DFT results

amorphous mixed oxide of indium, gallium and zinc in the atomic proportions 1:1:4, O atom (bonded to 1 In, 1 Ga and 1 Zn; 3.50 Å from the defect) at an O vacancy (charge 0; the missing O was bonded to 4 Zn; nearest metals Zn at 1.5 Å, Zn at 1.8 Å, Zn at 1.9 Å, Zn at 2.8 Å and Zn at 3.3 Å) by r2SCAN (remark: not checked against measurements; a learned potential made the glass; with the core hole its sign may differ) => initial-state oxygen 1s core-electron binding energy minus its mean value in the film without defects -0.12 eV, defect-induced initial-state shift in the O 1s binding energy of the same atom -0.09 eV
non-crystalline In2O3, O atom (bonded to 4 In; 3.02 Å from the defect) at an O vacancy holding two H (charge 0; as two H on metals; the missing O was bonded to 4 In; nearest metals In at 2.1 Å, In at 2.4 Å, In at 2.7 Å, In at 2.8 Å and In at 3.5 Å) by r2SCAN (remark: not checked against measurements; a learned potential made the glass; includes a lasting rearrangement of the glass; with the core hole its sign may differ) => initial-state oxygen 1s core-electron binding energy minus its mean value in the film without defects 0.17 eV, defect-induced initial-state shift in the O 1s binding energy of the same atom 0.16 eV
amorphous In-Ga-Zn oxide (In:Ga:Zn = 3:2:1), O atom (bonded to 2 In and 1 Ga; 3.97 Å from the defect) at interstitial H (charge +1; as a hydroxyl; nearest metals Ga at 2.4 Å, In at 2.6 Å, In at 2.9 Å, In at 2.9 Å and In at 3.1 Å) by r2SCAN (remark: not checked against measurements; a learned potential made the glass; includes a lasting rearrangement of the glass; without the cell's charged background, about 0.2 eV higher per unit of positive charge; with the core hole its sign may differ) => initial-state oxygen 1s core-electron binding energy minus its mean value in the film without defects 0.17 eV, defect-induced initial-state shift in the O 1s binding energy of the same atom 0.04 eV
amorphous oxide of In and Ga in the atomic ratio 1:1, O atom (bonded to 2 In and 1 Ga; to 3 In and 1 Ga without the defect; 3.11 Å from the defect) at an O vacancy (charge +2; the missing O was bonded to 1 In and 3 Ga; nearest metals In at 2.0 Å, Ga at 2.3 Å, Ga at 2.5 Å, Ga at 2.6 Å and Ga at 2.9 Å) by r2SCAN (remark: not checked against measurements; a learned potential made the glass; without the cell's charged background, about 0.2 eV higher per unit of positive charge; with the core hole its sign may differ) => initial-state oxygen 1s core-electron binding energy minus its mean value in the film without defects 0.05 eV, defect-induced initial-state shift in the O 1s binding energy of the same atom -0.40 eV
reduced-density amorphous InGaZnO4 (ρ = 4.75 g cm⁻³), O atom (bonded to 3 In; 3.18 Å from the defect) at an O vacancy (charge 0; the missing O was bonded to 2 In, 1 Ga and 1 Zn; nearest metals Zn at 1.8 Å, Ga at 1.9 Å, In at 2.6 Å, In at 2.6 Å and Ga at 3.3 Å) by r2SCAN (remark: not checked against measurements; a learned potential made the glass; with the core hole its sign may differ) => initial-state oxygen 1s core-electron binding energy minus its mean value in the film without defects 0.13 eV, defect-induced initial-state shift in the O 1s binding energy of the same atom 0.20 eV
amorphous mixed oxide of indium, gallium and zinc in the atomic proportions 1:1:2, O atom (neighbours Zn at 1.96 Å (which has 4 O), In at 2.17 Å (4 O), In at 2.18 Å (6 O), In at 2.22 Å (5 O); 2.86 Å from the defect) at an O vacancy holding one H (charge +1; as H on metal; the missing O was bonded to 2 In and 2 Zn; nearest metals Zn at 1.9 Å, In at 2.1 Å, In at 2.5 Å, Zn at 3.0 Å and Ga at 3.4 Å) by r2SCAN (remark: not checked against measurements; a learned potential made the glass; without the cell's charged background, about 0.2 eV higher per unit of positive charge; with the core hole its sign may differ) => initial-state oxygen 1s core-electron binding energy minus its mean value in the film without defects 0.57 eV, defect-induced initial-state shift in the O 1s binding energy of the same atom 0.32 eV
amorphous mixed oxide of indium, gallium and zinc in the atomic proportions 2:1:1, O atom (bonded to 3 In and 1 Ga; 3.33 Å from the defect) at interstitial H (charge +1; as a hydroxyl; nearest metals In at 2.6 Å, Ga at 2.6 Å, In at 2.7 Å, Ga at 2.8 Å and In at 2.8 Å) by r2SCAN (remark: not checked against measurements; a learned potential made the glass; without the cell's charged background, about 0.2 eV higher per unit of positive charge; with the core hole its sign may differ) => initial-state oxygen 1s core-electron binding energy minus its mean value in the film without defects 0.46 eV, defect-induced initial-state shift in the O 1s binding energy of the same atom 0.06 eV
amorphous mixed oxide of indium, gallium and zinc in the atomic proportions 1:4:1, O atom (bonded to 3 Ga and 1 Zn; to 3 Ga without the defect; 3.38 Å from the defect) at an O vacancy (charge 0; the missing O was bonded to 1 In and 2 Ga; nearest metals In at 1.1 Å, Ga at 1.5 Å, Ga at 3.2 Å, Ga at 3.3 Å and Ga at 3.4 Å) by r2SCAN (remark: not checked against measurements; a learned potential made the glass; includes a lasting rearrangement of the glass; with the core hole its sign may differ) => initial-state oxygen 1s core-electron binding energy minus its mean value in the film without defects -0.03 eV, defect-induced initial-state shift in the O 1s binding energy of the same atom 0.28 eV
amorphous mixed oxide of indium, gallium and zinc in the atomic proportions 1:3:2, O atom (bonded to 1 In and 2 Ga; 3.36 Å from the defect) at interstitial H (charge -1; as a hydroxyl; nearest metals Zn at 2.5 Å, In at 2.7 Å, Ga at 2.8 Å, In at 2.8 Å and In at 3.0 Å) by r2SCAN (remark: not checked against measurements; a learned potential made the glass; metals trap two of the electrons, and in HSE06 such forms are almost never as stable as charge +1; includes a lasting rearrangement of the glass; without the cell's charged background, about 0.2 eV higher per unit of positive charge; with the core hole its sign may differ) => initial-state oxygen 1s core-electron binding energy minus its mean value in the film without defects 0.18 eV, defect-induced initial-state shift in the O 1s binding energy of the same atom -0.17 eV
amorphous In-Ga-Zn oxide (In:Ga:Zn = 4:2:3), O atom (bonded to 3 In and 1 Zn; 3.16 Å from the defect) at an O vacancy holding one H (charge +1; as H on metal; the missing O was bonded to 3 In; nearest metals In at 2.0 Å, In at 2.2 Å, In at 2.2 Å, Ga at 3.0 Å and Zn at 3.1 Å) by r2SCAN (remark: not checked against measurements; a learned potential made the glass; without the cell's charged background, about 0.2 eV higher per unit of positive charge; with the core hole its sign may differ) => initial-state oxygen 1s core-electron binding energy minus its mean value in the film without defects -0.01 eV, defect-induced initial-state shift in the O 1s binding energy of the same atom 0.15 eV
amorphous oxide of In and Zn in the atomic ratio 5:1, O atom (bonded to 3 In and 1 Zn; 3.67 Å from the defect) at interstitial H (charge +1; as a hydroxyl; nearest metals In at 2.6 Å, In at 2.7 Å, In at 2.9 Å, In at 3.0 Å and In at 3.2 Å) by r2SCAN (remark: not checked against measurements; a learned potential made the glass; without the cell's charged background, about 0.2 eV higher per unit of positive charge; with the core hole its sign may differ) => initial-state oxygen 1s core-electron binding energy minus its mean value in the film without defects 0.25 eV, defect-induced initial-state shift in the O 1s binding energy of the same atom 0.39 eV
amorphous mixed oxide of indium, gallium and zinc in the atomic proportions 2:2:1, O atom (bonded to 3 In and 1 Ga; 3.67 Å from the defect) at interstitial H (charge -1; as a hydroxyl; nearest metals Zn at 2.4 Å, Zn at 2.5 Å, In at 2.8 Å, In at 2.9 Å and In at 2.9 Å) by r2SCAN (remark: not checked against measurements; a learned potential made the glass; metals trap two of the electrons, and in HSE06 such forms are almost never as stable as charge +1; includes a lasting rearrangement of the glass; without the cell's charged background, about 0.2 eV higher per unit of positive charge; with the core hole its sign may differ) => initial-state oxygen 1s core-electron binding energy minus its mean value in the film without defects -0.07 eV, defect-induced initial-state shift in the O 1s binding energy of the same atom -0.27 eV
amorphous In-Ga-Zn oxide (In:Ga:Zn = 5:1:6), O atom (bonded to 1 Ga and 2 Zn; 3.14 Å from the defect) at interstitial H (charge -1; as H on metal; nearest metals Zn at 1.7 Å, In at 2.0 Å, In at 2.8 Å, In at 3.0 Å and Zn at 3.1 Å) by r2SCAN (remark: not checked against measurements; a learned potential made the glass; usually not the lowest form at this charge; without the cell's charged background, about 0.2 eV higher per unit of positive charge; with the core hole its sign may differ) => initial-state oxygen 1s core-electron binding energy minus its mean value in the film without defects -0.46 eV, defect-induced initial-state shift in the O 1s binding energy of the same atom 0.05 eV
amorphous mixed oxide of indium, gallium and zinc in the atomic proportions 4:1:1, O atom (bonded to 3 In; 3.61 Å from the defect) at an O vacancy holding one H (charge +1; as H on metal; the missing O was bonded to 4 In; nearest metals In at 2.0 Å, In at 2.1 Å, In at 2.2 Å, In at 2.8 Å and In at 3.7 Å) by r2SCAN (remark: not checked against measurements; a learned potential made the glass; without the cell's charged background, about 0.2 eV higher per unit of positive charge; with the core hole its sign may differ) => initial-state oxygen 1s core-electron binding energy minus its mean value in the film without defects -0.16 eV, defect-induced initial-state shift in the O 1s binding energy of the same atom 0.04 eV
amorphous oxide of Ga and Zn in the atomic ratio 1:2, O atom (bonded to 1 Ga and 2 Zn; 3.09 Å from the defect) at interstitial H (charge -1; as H on metal; nearest metals Zn at 1.6 Å, Zn at 1.6 Å, Zn at 2.6 Å, Zn at 2.8 Å and Zn at 3.5 Å) by r2SCAN (remark: not checked against measurements; a learned potential made the glass; usually not the lowest form at this charge; includes a lasting rearrangement of the glass; without the cell's charged background, about 0.2 eV higher per unit of positive charge; with the core hole its sign may differ) => initial-state oxygen 1s core-electron binding energy minus its mean value in the film without defects -0.02 eV, defect-induced initial-state shift in the O 1s binding energy of the same atom 0.48 eV
non-crystalline Ga2O3, O atom (bonded to 3 Ga; 2.78 Å from the defect) at interstitial H (charge -1; as a hydroxyl; nearest metals Ga at 2.5 Å, Ga at 2.5 Å, Ga at 2.8 Å, Ga at 3.0 Å and Ga at 3.0 Å) by r2SCAN (remark: not checked against measurements; a learned potential made the glass; metals trap two of the electrons, and in HSE06 such forms are almost never as stable as charge +1; includes a lasting rearrangement of the glass; without the cell's charged background, about 0.2 eV higher per unit of positive charge; with the core hole its sign may differ) => initial-state oxygen 1s core-electron binding energy minus its mean value in the film without defects -0.53 eV, defect-induced initial-state shift in the O 1s binding energy of the same atom -0.37 eV
amorphous In-Ga oxide (In:Ga = 1:5), O atom (bonded to 3 Ga; 3.74 Å from the defect) at interstitial H (charge +1; as a hydroxyl; nearest metals Ga at 2.5 Å, Ga at 2.5 Å, Ga at 2.7 Å, Ga at 2.8 Å and Ga at 3.1 Å) by r2SCAN (remark: not checked against measurements; a learned potential made the glass; without the cell's charged background, about 0.2 eV higher per unit of positive charge; with the core hole its sign may differ) => initial-state oxygen 1s core-electron binding energy minus its mean value in the film without defects 0.35 eV, defect-induced initial-state shift in the O 1s binding energy of the same atom 0.09 eV
amorphous oxide of In and Zn in the atomic ratio 1:3, O atom (bonded to 1 In and 3 Zn; 3.08 Å from the defect) at an O vacancy holding two H (charge +2; as one H on metal and a hydroxyl; the missing O was bonded to 1 In and 3 Zn; nearest metals Zn at 1.9 Å, Zn at 1.9 Å, In at 2.4 Å, Zn at 2.5 Å and Zn at 3.0 Å) by r2SCAN (remark: not checked against measurements; a learned potential made the glass; without the cell's charged background, about 0.2 eV higher per unit of positive charge; with the core hole its sign may differ) => initial-state oxygen 1s core-electron binding energy minus its mean value in the film without defects 0.39 eV, defect-induced initial-state shift in the O 1s binding energy of the same atom 0.25 eV
amorphous oxide of In and Zn in the atomic ratio 1:2, O atom (bonded to 1 In and 3 Zn; 3.65 Å from the defect) at interstitial H (charge -1; as H on metal; nearest metals Zn at 1.7 Å, Zn at 1.7 Å, Zn at 1.8 Å, Zn at 2.8 Å and In at 3.2 Å) by r2SCAN (remark: not checked against measurements; a learned potential made the glass; it may ionize in a larger cell; usually not the lowest form at this charge; without the cell's charged background, about 0.2 eV higher per unit of positive charge; with the core hole its sign may differ) => initial-state oxygen 1s core-electron binding energy minus its mean value in the film without defects 0.13 eV, defect-induced initial-state shift in the O 1s binding energy of the same atom 0.04 eV
amorphous mixed oxide of indium, gallium and zinc in the atomic proportions 10:1:1, O atom (bonded to 3 In and 1 Zn; 3.60 Å from the defect) at an O vacancy (charge 0; the missing O was bonded to 2 In and 1 Ga; nearest metals Ga at 1.8 Å, In at 2.1 Å, In at 2.6 Å, In at 3.1 Å and In at 3.2 Å) by r2SCAN (remark: not checked against measurements; a learned potential made the glass; it may ionize in a larger cell; with the core hole its sign may differ) => initial-state oxygen 1s core-electron binding energy minus its mean value in the film without defects 0.03 eV, defect-induced initial-state shift in the O 1s binding energy of the same atom 0.00 eV
amorphous oxide of In and Ga in the atomic ratio 3:1, O atom (bonded to 1 In and 2 Ga; 3.54 Å from the defect) at interstitial H (charge +1; as a hydroxyl; nearest metals In at 2.4 Å, Ga at 2.7 Å, In at 2.7 Å, In at 2.8 Å and In at 2.9 Å) by r2SCAN (remark: not checked against measurements; a learned potential made the glass; without the cell's charged background, about 0.2 eV higher per unit of positive charge; with the core hole its sign may differ) => initial-state oxygen 1s core-electron binding energy minus its mean value in the film without defects 0.15 eV, defect-induced initial-state shift in the O 1s binding energy of the same atom 0.44 eV
amorphous oxide of In and Zn in the atomic ratio 2:1, O atom (bonded to 3 In and 1 Zn; 3.72 Å from the defect) at interstitial H (charge -1; as a hydroxyl; nearest metals In at 2.5 Å, In at 2.8 Å, In at 2.8 Å, In at 3.1 Å and In at 3.4 Å) by r2SCAN (remark: not checked against measurements; a learned potential made the glass; metals trap two of the electrons, and in HSE06 such forms are almost never as stable as charge +1; includes a lasting rearrangement of the glass; without the cell's charged background, about 0.2 eV higher per unit of positive charge; with the core hole its sign may differ) => initial-state oxygen 1s core-electron binding energy minus its mean value in the film without defects 0.27 eV, defect-induced initial-state shift in the O 1s binding energy of the same atom 0.04 eV
amorphous mixed oxide of indium, gallium and zinc in the atomic proportions 2:3:1, O atom (bonded to 2 In and 1 Ga; 3.86 Å from the defect) at interstitial H (charge +1; as a hydroxyl; nearest metals Ga at 2.4 Å, In at 2.6 Å, In at 2.9 Å, Zn at 3.0 Å and Ga at 3.1 Å) by r2SCAN (remark: not checked against measurements; a learned potential made the glass; includes a lasting rearrangement of the glass; without the cell's charged background, about 0.2 eV higher per unit of positive charge; with the core hole its sign may differ) => initial-state oxygen 1s core-electron binding energy minus its mean value in the film without defects -0.37 eV, defect-induced initial-state shift in the O 1s binding energy of the same atom 0.04 eV
amorphous mixed oxide of indium, gallium and zinc in the atomic proportions 5:1:3, O atom (bonded to 1 In and 2 Zn; to 2 In and 2 Zn without the defect; 2.87 Å from the defect) at interstitial H (charge -1; as H on metal; nearest metals Zn at 1.7 Å, Ga at 1.7 Å, Zn at 2.8 Å, Zn at 2.9 Å and Ga at 3.1 Å) by r2SCAN (remark: not checked against measurements; a learned potential made the glass; usually not the lowest form at this charge; includes a lasting rearrangement of the glass; without the cell's charged background, about 0.2 eV higher per unit of positive charge; with the core hole its sign may differ) => initial-state oxygen 1s core-electron binding energy minus its mean value in the film without defects -0.67 eV, defect-induced initial-state shift in the O 1s binding energy of the same atom -0.06 eV
amorphous oxide of In and Ga in the atomic ratio 2:1, O atom (bonded to 2 In and 1 Ga; 3.72 Å from the defect) at an O vacancy holding two H (charge +2; as one H on metal and a hydroxyl; the missing O was bonded to 3 In and 1 Ga; nearest metals In at 2.1 Å, Ga at 2.1 Å, In at 2.4 Å, In at 2.6 Å and In at 3.3 Å) by r2SCAN (remark: not checked against measurements; a learned potential made the glass; without the cell's charged background, about 0.2 eV higher per unit of positive charge; with the core hole its sign may differ) => initial-state oxygen 1s core-electron binding energy minus its mean value in the film without defects -0.41 eV, defect-induced initial-state shift in the O 1s binding energy of the same atom 0.18 eV
amorphous oxide of Ga and Zn in the atomic ratio 1:1, O atom (bonded to 2 Ga and 1 Zn; 3.48 Å from the defect) at an O vacancy (charge +2; the missing O was bonded to 2 Ga and 2 Zn; nearest metals Ga at 1.8 Å, Ga at 2.4 Å, Zn at 2.5 Å, Zn at 2.8 Å and Zn at 2.8 Å) by r2SCAN (remark: not checked against measurements; a learned potential made the glass; includes a lasting rearrangement of the glass; without the cell's charged background, about 0.2 eV higher per unit of positive charge; with the core hole its sign may differ) => initial-state oxygen 1s core-electron binding energy minus its mean value in the film without defects -0.54 eV, defect-induced initial-state shift in the O 1s binding energy of the same atom -0.14 eV
amorphous mixed oxide of indium, gallium and zinc in the atomic proportions 3:1:2, O atom (bonded to 3 In and 2 Zn; to 3 In and 1 Zn without the defect; 2.85 Å from the defect) at an O vacancy holding one H (charge -1; as H on metal; the missing O was bonded to 3 In and 1 Zn; nearest metals Zn at 1.7 Å, In at 2.1 Å, In at 2.4 Å, In at 2.5 Å and In at 3.5 Å) by r2SCAN (remark: not checked against measurements; a learned potential made the glass; it may ionize in a larger cell; metals trap two of the electrons, and in HSE06 such forms are almost never as stable as charge +1; without the cell's charged background, about 0.2 eV higher per unit of positive charge; with the core hole its sign may differ) => initial-state oxygen 1s core-electron binding energy minus its mean value in the film without defects -0.61 eV, defect-induced initial-state shift in the O 1s binding energy of the same atom -0.05 eV
amorphous Ga-Zn oxide (Ga:Zn = 2:1), O atom (bonded to 1 Ga and 2 Zn; 3.91 Å from the defect) at interstitial H (charge -1; as H on metal; nearest metals Zn at 1.6 Å, Zn at 1.7 Å, Zn at 2.4 Å, Zn at 2.8 Å and Ga at 3.5 Å) by r2SCAN (remark: not checked against measurements; a learned potential made the glass; usually not the lowest form at this charge; includes a lasting rearrangement of the glass; without the cell's charged background, about 0.2 eV higher per unit of positive charge; with the core hole its sign may differ) => initial-state oxygen 1s core-electron binding energy minus its mean value in the film without defects -0.51 eV, defect-induced initial-state shift in the O 1s binding energy of the same atom 0.10 eV
amorphous In-Zn oxide (In:Zn = 1:1), O atom (bonded to 1 In and 3 Zn; 3.57 Å from the defect) at an O vacancy holding one H (charge +1; as H on metal; the missing O was bonded to 1 In and 3 Zn; nearest metals Zn at 1.9 Å, Zn at 2.0 Å, Zn at 2.2 Å, In at 2.4 Å and Zn at 3.0 Å) by r2SCAN (remark: not checked against measurements; a learned potential made the glass; without the cell's charged background, about 0.2 eV higher per unit of positive charge; with the core hole its sign may differ) => initial-state oxygen 1s core-electron binding energy minus its mean value in the film without defects -0.45 eV, defect-induced initial-state shift in the O 1s binding energy of the same atom 0.19 eV
amorphous oxide of In and Zn in the atomic ratio 1:5, O atom (bonded to 3 In and 1 Zn; to 3 In and 2 Zn without the defect; 2.82 Å from the defect) at interstitial H (charge -1; as a hydroxyl; nearest metals Zn at 2.4 Å, Zn at 2.5 Å, Zn at 2.5 Å, Zn at 2.5 Å and Zn at 2.6 Å) by r2SCAN (remark: not checked against measurements; a learned potential made the glass; it may ionize in a larger cell; metals trap two of the electrons, and in HSE06 such forms are almost never as stable as charge +1; without the cell's charged background, about 0.2 eV higher per unit of positive charge; with the core hole its sign may differ) => initial-state oxygen 1s core-electron binding energy minus its mean value in the film without defects -0.66 eV, defect-induced initial-state shift in the O 1s binding energy of the same atom -0.37 eV